CoMn2O4 (space group I41/amd) by r2SCAN+U => energy of a vacancy of O in a face 3.20 eV
rhombohedral KPb2V3O12 (space group R-3c, #167), element: O by r2SCAN+U => energy of a vacancy of O in a face 0.55 eV
trigonal Tl2WO6 (space group P321, #150), element: O by r2SCAN+U => energy of a vacancy of O in a face 0.03 eV
triclinic ThPa3NbV4Si3O28 (space group P1, #1), element: O, u: V 0 by r2SCAN+U with 0 eV on V => energy of a vacancy of O in a face 3.75 eV
tetragonal Sr2VO4 (space group I4/mmm, #139), element: O by r2SCAN+U => energy of a vacancy of O in a face 4.49 eV
gamma-FeO(OH) (space group Cmc2_1, #36), element: O by r2SCAN+U => energy of a vacancy of O in a face 3.80 eV
orthorhombic CoVO4 (space group Cmcm, #63), element: O, u: Co 1 by r2SCAN+U with 1 eV on Co => energy of a vacancy of O in a face 0.91 eV
trigonal MoTeO6 (space group P321, #150) by r2SCAN+U => energy of a vacancy of O in a face -0.75 eV
triclinic Na13Nb4O17 (space group P-1, #2), element: O by r2SCAN meta-GGA => energy of a vacancy of O in a face 3.64 eV
Ge4V2O13 (space group C2), element: O by r2SCAN+U => energy of a vacancy of O in a face 3.26 eV
CuV2O6 (space group C2/c), element: O by r2SCAN+U => energy of a vacancy of O in a face 1.28 eV
rhombohedral Mg3MoO6 (space group R3, #146) by r2SCAN meta-GGA => energy of a vacancy of O in a face 2.88 eV